{"formula": "Co6 Sc3 Ti2 Zr1", "sg": "Cmmm, orthorhombic", "xc": "optB88-vdW", "DOS within ~0.4 eV of EF [states/eV per atom]": 0.794, "spin polarisation near the Fermi level [%]": 8.60, "maximum atom-resolved spin moment [μ_B]": 0.656}